DFT results

Task: estimate the evGW0@r2SCAN result for Rb5AuO2Se [P4/mmm].
Answer: calculated band gap 2.7 eV

Task: estimate the DFT (PBEsol) result for CaTlInPbCl6 [R3] (lattice fixed to that of CaTlInPbBr6).
Answer: mean electron mass 0.95 m_e

Q: What does PET-OMat-S (machine-learned potential) give for MoW2C [Cmcm]?
A: The shear modulus (Hill average) is 82.13 GPa, the Young's modulus (Hill average) is 225.7 GPa, the Poisson's ratio (Hill average) is 0.374, the longitudinal speed of sound in a polycrystal is 5.198 km/s, the transverse speed of sound in a polycrystal is 2.333 km/s and the elastic Debye temperature is 332.5 K.

Q: What does DFT (PBEsol) give for CuAl8 [I4/mmm] (biaxially strained by +2% in the (001) plane)?
A: The volume is 16 Å³/atom.